| crystal | symmetry | system | method | remark | result |
|---|---|---|---|---|---|
| Ta₅TiC₅Si | Cm, monoclinic | - | r2SCAN+SOC | - | electronic DOS in a window of about ±0.4 eV centered on the Fermi energy 0.315 states/eV per atom |
| tantalum monophosphide | I4₁md, tetragonal | Cl_P defect, 1 in 18 | r2SCAN | doubtful: the k-mesh, or the interpolation on it, may be too coarse | unit cell dimension c 11.38 angstrom |
| PdAg₃ | Pmmn, orthorhombic | (100) surface, 7.0 Å film | r2SCAN | doubtful | E_vac − E_F 4.51 eV |
| AgZn₇Ga₄ | P-3m1, trigonal | V_Ag× defect, 48-atom cell, from the pure elements | r2SCAN | - | E_f 0.56 eV |
| Ta₂WMo₃N₄ | P4mm, tetragonal | (110) surface, 6.4 Å film | BEEF-vdW | - | E_vac − E_F 3.91 eV |
| Hg₃ZnS₄ | P-43m, cubic | - | HSE06 | - | computed maximum bandgap in the neighbourhood of the Fermi energy 1.017 eV; computed electronic gap between occupied and empty levels 1.017 eV |
| Hf₂PdAu₃ | P4mm, tetragonal | Zr_Hf defect (next to 9 Au and 1 Pd), 1 in 8 | vdW-DF2 | - | electronic DOS in a window of about ±0.4 eV centered on the Fermi energy 0.380 states/eV per atom |
| CsRb₂LaF₆ | C2/m, monoclinic | (010) surface, 10.5 Å film | r2SCAN+SOC | - | EA 1.57 eV |
| BaAg₂InSe₄ | I-42m, tetragonal | V_In× defect, 32-atom cell, from the pure elements | PET-OMAD-S (machine-learned potential) | - | E_f 3.47 eV |
| K₂AuBr₄ | P4/mmm, tetragonal | - | r2SCAN | - | formation enthalpy -1.33 eV per atom |
| WPO₄F | C2/c, monoclinic | - | PBEsol | - | electronic DOS in a window of about ±0.4 eV centered on the Fermi energy 0.688 states/eV per atom |
| Ca2LaZn3 | P4/mmm | (101) surface, 10.3 Å film | r2SCAN+SOC | - | computed bandgap energy 0.00 eV |